C interstitial near the nitrided SiO2/4H-SiC interface on the polar (0001) and (000-1) faces, 5.9 Å into the 4H-SiC from interface 1, the Si face, (0001), of 4H-SiC against nitrided SiO2, bonded to 1 C + 2 Si at charge +2, bonded to 1 C + 3 Si at charge -2
functional: HISS
remark: one site in one model; the same calculation in HSE06 missed its lab check
thermodynamic transition level ε(+2/+1) relative to the 4H-SiC valence band maximum: 1.09 eV
thermodynamic transition level ε(+1/0) relative to the 4H-SiC valence band maximum: 1.81 eV

C_i near the Al2O3/4H-SiC(0001) interface, 2.8 Å into the amorphous Al2O3 from interface 1, the Si face, (0001), of 4H-SiC against Al2O3, bonded to 1 Al + 2 O at charge +2, bonded to 2 Al + 1 H + 1 O at charge -2
functional: DFT-HSE06
remark: one site in one model; the glass itself may hold the carrier; its rebonding leaves an atom further out short of a bond; the defect moves or rebonds away from this site; this method missed its lab check
thermodynamic transition level ε(-1/-2) relative to the 4H-SiC valence band maximum: 2.66 eV
ε(-1/-2) relative to the conduction band minimum of 4H-SiC, measured downward: 0.48 eV
Et − Ev (-1/-2), a-Al2O3: 4.53 eV
Ec − E(-1/-2), amorphous Al2O3: 0.91 eV